First-principles data

When holes in AgInO(SeO₄) [C2/c] is calculated with r²SCAN + spin-orbit coupling (remark: The undoped crystal's own electrons and holes change the coefficient by 10 μV/K or more up to 10¹⁹ per cm³ at 900 K, and the second set's often at heavier doping and lower temperature too. Those values, of which some even have their sign reversed, hang on the gap, and on giving electrons and holes the same relaxation time. r2SCAN usually makes a gap too narrow. HSE06 gives these bands a gap of 2.26 eV), the highest power factor over relaxation time (300 K) is 5.6 ×10¹⁰ W/(m K² s), the highest power factor over relaxation time (600 K) is 8.3 ×10¹⁰ W/(m K² s) and the highest power factor over relaxation time (900 K) is 9.5 ×10¹⁰ W/(m K² s).